First-principles data

4H-SiC, interstitial Pt (Pt<sub>i</sub>) diffusion, path: the lowest for long-range travel within one plane, charge +2 by GGA-PBEsol (remark: not checked against measurements) -> migration barrier E<sub>m</sub> 1.79 eV
Pt<sub>2</sub>Al<sub>3</sub> (No. 164), native Al interstitial by r2SCAN meta-GGA (remark: this method missed its lab check on diffusion in compounds) -> migration barrier perpendicular to the c axis 1.20 eV, basal-plane diffusion activation energy Q, E<sub>f</sub> + E<sub>m</sub>, stoichiometric composition at 300 °C 2.68 eV, migration energy along the c axis 0.70 eV, Q∥c (formation plus migration), stoichiometric crystal at 300 °C 2.17 eV
Rh, migration of the Zn<sub>Rh</sub>–V<sub>Rh</sub> pair, path: the lowest for long-range travel by r2SCAN meta-GGA -> migration barrier E<sub>m</sub> 1.68 eV
Ir, migration of the Ti<sub>Ir</sub>–V<sub>Ir</sub> pair, path: the lowest for long-range travel by r2SCAN meta-GGA -> migration barrier E<sub>m</sub> 2.66 eV
MoSi<sub>2</sub> (No. 139), interstitial Cu (Cu<sub>i</sub>) diffusion by PBEsol on r2SCAN geometries (remark: not checked against measurements) -> barrier to migration parallel to the (001) plane 3.24 eV, upper bound on the barrier to 3D long-range migration, E<sub>m</sub> 3.73 eV
θ-Al2O3 (C2/m), Ga migration by the interstitial mechanism, path: the lowest for long-range travel along one line, charge +1 by HSE06 hybrid DFT (remark: not checked against measurements) -> migration barrier E<sub>m</sub> 0.64 eV
the Sc adatom on Sc-terminated C15 Al2Sc(100), ideal cut, lowest-energy termination by GGA-PBEsol (remark: the same calculation in r2SCAN missed its lab check on pure metals' adatoms; its lowest form is Sc on Al's site plus Al adatom; this ideal face wouldn't be stable in equilibrium) -> energy barrier to surface migration in the slower of two mutually perpendicular directions 1.57 eV, activation energy of diffusion, formation plus migration (along the slower of two perpendicular surface axes, stoichiometric crystal at 300 °C) 2.12 eV, migration barrier counted from the lowest metastable state on its path (along the slower of two perpendicular surface axes) 1.19 eV, activation barrier for surface hopping along the faster of two axes at right angles 1.36 eV, activation energy of diffusion, formation plus migration (along the faster of two perpendicular surface axes, stoichiometric crystal at 300 °C) 1.90 eV, migration barrier counted from the lowest metastable state on its path (along the faster of two perpendicular surface axes) 0.98 eV
NiSi (Pnma), Na migration by the interstitial mechanism, axes b < a < c by optB86b-vdW on r2SCAN geometries (remark: not checked against measurements) -> diffusion barrier along [010] 1.97 eV, 3D migration barrier 2.01 eV, E<sub>sol</sub> of Na at the highest saddle point (μ_Na = E<sub>bulk</sub>) 5.85 eV, true interstitial energy above the ground-state configuration on a host lattice site 0.60 eV, interstitial migration energy E<sub>m</sub> along a path that never takes a substitutional site 1.77 eV
MoC (No. 187), Al diffusion by exchange with a vacancy, substituting for C, as a complex with a vacant C site by PBEsol on r2SCAN geometries (remark: not checked against measurements; an upper bound; activation energies built on it missed their lab check) -> barrier to migration parallel to the (001) plane 2.22 eV, upper bound on the barrier to 3D long-range migration, E<sub>m</sub> 4.94 eV, energy of the highest solute–vacancy exchange transition state above the lowest-energy solute–vacancy pair 0.91 eV
α-Ti, migration of the Ru<sub>Ti</sub>–V<sub>Ti</sub> pair, path: the lowest for long-range travel by GGA-PBEsol -> migration barrier E<sub>m</sub> 0.69 eV
Mo (Im-3m), Al migration by the vacancy mechanism, path: the lowest for long-range travel, on Mo's site, paired with a vacancy of Mo by GGA-PBEsol -> migration barrier E<sub>m</sub> 1.43 eV
diffusion of the Si self-interstitial along the coincidence interface of B20 CoSi(001) with Ru(0001), coincidence lattice with 5:15 surface cells, θ = 11.6°, ε(Ru) = 2.5%, -1.4% by RPBE (remark: the same calculation in r2SCAN missed its lab check; an idealized interface; not relaxed in its magnetic state; the interface was relaxed in a higher electronic state) -> diffusion barrier along [100] 1.66 eV, diffusion barrier along [010] 1.66 eV
c-In<sub>2</sub>O<sub>3</sub>, interstitial He (He<sub>i</sub>) diffusion, path: the lowest for long-range travel, charge 0 by HSE06 hybrid DFT (remark: not checked against measurements) -> migration barrier E<sub>m</sub> 0.94 eV, activation volume for migration (positive when the barrier increases with pressure) 2.5 Å³, biaxial strain sensitivity of the activation energy for migration, (001) plane, tension positive, signed minimum over orientations -40 meV/%, maximum ∂E<sub>m</sub>/∂ε<sub>biax</sub> over orientations, (001) plane, tensile strain positive -13 meV/%, lower limit over orientations of the slope of hopping barrier versus tensile strain, uniaxial loading along [110] -36 meV/%, largest (most positive) strain coefficient of the migration energy among orientations, under uniaxial tension along [110] 17 meV/%
Si vacancy on Ni-terminated δ-Ni2Si(100), unreconstructed surface, lowest-energy termination by GGA-PBEsol (remark: the same calculation in r2SCAN missed its lab check on pure metals' adatoms; its lowest form is Ni vacancy plus Ni on Si's site; a lower path may exist) -> diffusion barrier E<sub>m</sub> along [010] 1.36 eV, activation energy for diffusion along [010] (formation + migration), stoichiometric crystal at 300 °C 2.89 eV, migration barrier along [010] relative to the lowest metastable state on the path 1.34 eV, TS energy along [010] relative to the unreconstructed defect 1.16 eV, migration barrier across [010] 2.67 eV, diffusion activation energy Q = E<sub>f</sub> + E<sub>m</sub> across [010], stoichiometric crystal at 300 °C 4.20 eV
ZrC (Fm-3m), Ru migration by the interstitial mechanism by r2SCAN meta-GGA (remark: not checked against measurements) -> 3D migration barrier 0.86 eV, E<sub>sol</sub> of Ru at the highest saddle point (μ_Ru = E<sub>bulk</sub>) 8.33 eV
diffusion of the Al self-interstitial along the Σ9 (221)[1-10] symmetric tilt grain boundary in CsCl-type NiAl by RPBE (remark: not checked against measurements; the defect's lowest form includes an antisite, and might come apart) -> diffusion barrier along [1-10] 0.94 eV, diffusion barrier along [11-4] 1.96 eV, excess migration barrier over bulk for the easiest direction 0.65 eV, migration barrier in the easiest direction minus the bulk's, plus the segregation energy -3.91 eV